First-principles data

Task: estimate the rev-vdW-DF2 result for SiH2N(C(CH3)(NCH(CH3)2))(CH(CH3)2) adsorbed on Ni/Si-terminated NiSi(010) (axes b < a < c) (remark: this method missed its lab check).
Answer: formation energy ΔEf with respect to gaseous CH4, NH3, SiH4 and H2 3.88 eV

Task: estimate the DD-PBE0 result for a-InGaZnO (In:Ga:Zn = 2:3:1) with one O atom replaced by Cl (Fermi level at Ec, reference states 1/2 Cl2 and 1/2 O2, first shell of the O site before defect formation: Ga 1.86 Å, Zn 2.05 Å, In 2.10 Å, In 2.30 Å) (remark: a learned potential made the glass; not checked against measurements; one site in one model).
Answer: E_f (q = +1) 2.90 eV

Task: estimate the rev-vdW-DF2 result for Ta(N(CH3)2)3(NH3) adsorbed on N-terminated ε-TaN(10-11) (remark: this method missed its lab check).
Answer: formation energy relative to Ta(s), CH4(g), NH3(g) and H2(g) 1.02 eV

Q: What does HSE06 (relaxed in HSE06) give for F on O's site in amorphous In-Ga oxide (In:Ga = 2:1) (at an O site originally bonded to Ga at 1.87 Å, Ga at 1.89 Å, In at 2.41 Å, In at 2.47 Å, Fermi level at the conduction band minimum, against ½F2 and ½O2) (remark: a learned potential made the glass; not checked against measurements; one site in one model)?
A: The E_f (q = +1) is -0.26 eV and the E_f (q = -1) is 0.59 eV.

Q: What does r2SCAN+rVV10//rev-vdW-DF2 give for RhH(PF3)3 adsorbed on Si-terminated MnP-type RhSi(011) (axes b < a < c) (remark: the same calculation in rev-vdW-DF2 missed its lab check)?
A: The formation energy relative to Rh(s), HF(g), PH3(g) and H2(g) is -8.90 eV.

Q: What does r2SCAN give for interstitial O2 in a-InGaZnO with In:Ga:Zn = 5:1:6 (at a site beside a void where it rests at charge 0 as a triplet O2 molecule, with O bonded to Zn at 2.33 Å, and O bonded to In at 2.56 Å, Fermi level at the conduction band minimum, against O2 gas) (remark: a learned potential made the glass; not checked against measurements, and a related check on crystals missed; without dispersion; one site in one model; includes a lasting rearrangement of the glass)?
A: The E_f (q = -1) is 0.48 eV.

Task: estimate the optB88-vdW//rev-vdW-DF2 result for SiN(CH3)2 adsorbed on Si-terminated tetragonal MoSi2(112) (remark: the same calculation in rev-vdW-DF2 missed its lab check; some starts fell apart, so it may be short-lived).
Answer: formation energy ΔEf with respect to gaseous CH4, NH3, SiH4 and H2 0.95 eV

Task: estimate the RPBE//rev-vdW-DF2 result for cyclo[C(CH2CH3)CH2CH2CH2CHCH] adsorbed on Mo(110) (remark: the same calculation in rev-vdW-DF2 missed its lab check).
Answer: energy of formation from CH4(g) and H2(g) 7.96 eV

Task: estimate the optB88-vdW//rev-vdW-DF2 result for SiH3SiH2 adsorbed on the Si-terminated NbSi2(10-12) surface (remark: the same calculation in rev-vdW-DF2 missed its lab check; some starts fell apart, so it may be short-lived).
Answer: energy of formation from SiH4(g) and H2(g) -1.04 eV

Q: What does optB88-vdW//rev-vdW-DF2 give for Co(CH3N(CH3)CH2CHN(CH3)CH3)Cl adsorbed on Co(0001) (remark: the same calculation in rev-vdW-DF2 missed its lab check)?
A: The energy of formation from Co(s), CH4(g), NH3(g), HCl(g) and H2(g) is 3.97 eV.

Task: estimate the r2SCAN+rVV10//rev-vdW-DF2 result for CH adsorbed on the Si-terminated CoSi2(111) surface (remark: the same calculation in rev-vdW-DF2 missed its lab check).
Answer: energy of formation from CH4(g) and H2(g) 1.90 eV

Q: What does rev-vdW-DF2 give for Ti(HN(CH3)2)(N(CH3)2)CpN adsorbed on N/Ti-terminated TiN(100) (remark: this method missed its lab check; some starts fell apart, so it may be short-lived)?
A: The formation energy relative to Ti(s), CH4(g), NH3(g) and H2(g) is 6.56 eV.

Q: What does PBEsol on r2SCAN geometries give for amorphous Ru50Ta50 with one ruthenium atom removed (average over sites) (remark: not checked against measurements; a learned potential made the glass; only 2 sites gave a value; sites were chosen for an easy hop of the host's atom)?
A: The energy to form the vacancy, with the removed Ru atom placed in bulk Ru is 2.25 eV.

Q: What does HSE06 give for a molecule of O2 occupying an interstice in an amorphous oxide of In and Zn in the atomic ratio 1:1 (vs. gas-phase O2, Fermi level set to the CB edge, site by a void, relaxed structure for q = 0: triplet O2, zero metal coordination on each O) (remark: a learned potential made the glass; not checked against measurements, and a related check on crystals missed; without dispersion; one site in one model)?
A: The E_f (q = 0) is 2.64 eV, the E_f (q = -1) is 0.57 eV and the E_f (q = -2) is 0.62 eV.

Q: What does rev-vdW-DF2 give for adsorbed CH2NC on Rh(111) (remark: this method missed its lab check)?
A: The formation energy E_f with respect to gaseous CH4, NH3 and H2 is 2.81 eV.

Q: What does optB88-vdW//rev-vdW-DF2 give for TiI2* on Si-terminated TiSi(210) (cell axes b < c < a) (remark: the same calculation in rev-vdW-DF2 missed its lab check)?
A: The formation energy referenced to solid Ti and gas-phase HI and H2 is -4.15 eV.

Task: estimate the RPBE//rev-vdW-DF2 result for adsorbed Al(CH3)Cl on Ni(111) (remark: the same calculation in rev-vdW-DF2 missed its lab check; some starts fell apart, so it may be short-lived).
Answer: formation energy relative to Al(s), CH4(g), HCl(g) and H2(g) -1.30 eV

Q: What does r2SCAN give for O_i in a-In-Ga-Zn-O (In:Ga:Zn = 1:4:1) (site hosting a peroxo group at defect charge 0, each O bound to two Ga (1.95, 2.09 Å for one and 1.92, 1.96 Å for the other), Fermi level at the bottom of the conduction band, with respect to 1/2 O2) (remark: a learned potential made the glass; not checked against measurements, and a related check on crystals missed; a single hole may be bound too weakly; one site in one model)?
A: The E_f (q = -1) is -0.08 eV.

Q: What does rev-vdW-DF2 give for adsorbed CH3N on Cu(111) (remark: this method missed its lab check)?
A: The formation energy E_f with respect to gaseous CH4, NH3 and H2 is 1.54 eV.

Q: What does HSE06 give for self-localized holes in the peroxide configuration (q = +2) in an amorphous In-Ga-O network with 1 In to every 5 Ga (on atoms within a few Å of an O site at the top of the valence band, originally bonded to Ga at 1.77 Å, Ga at 1.81 Å, Fermi level at the conduction band minimum, against the perfect film) (remark: a learned potential made the glass; not checked against measurements, and a related check on crystals missed; one site in one model)?
A: The E_f (q = +2) is 3.95 eV.

Task: estimate the r2SCAN result for H_i at the a-SiO2/a-InGaZnO4 interface (model no. 2) (0.8 Å from interface 2 in a-InGaZnO4, bonded to 1 O for q = +1 and to 1 Ga + 1 In for q = -1, EF at the VBM of a-InGaZnO4, relative to H2 molecules) (remark: one site in one model; its depth differs with its charge; not checked against measurements).
Answer: E_f (q = -1) 2.66 eV

Task: estimate the RPBE//rev-vdW-DF2 result for Zr(cyclo[CCHCHCHCH])Cp adsorbed on Si-terminated ZrSi2(021) (axes c < a < b) (remark: the same calculation in rev-vdW-DF2 missed its lab check).
Answer: formation energy referenced to solid Zr and gas-phase CH4 and H2 10.12 eV

Q: What does rev-vdW-DF2 give for Cu(hfac) adsorbed on Al-terminated θ-CuAl2(001) (hfac: hexafluoroacetylacetonate) (remark: this method missed its lab check)?
A: The energy of formation from Cu(s), H2O(g), CH4(g), HF(g) and H2(g) is 6.91 eV.

Q: What does rev-vdW-DF2 give for CH2C adspecies on the Si termination of tetragonal WSi2(112) (remark: this method missed its lab check; the surface itself rearranges)?
A: The energy of formation from CH4(g) and H2(g) is 2.06 eV.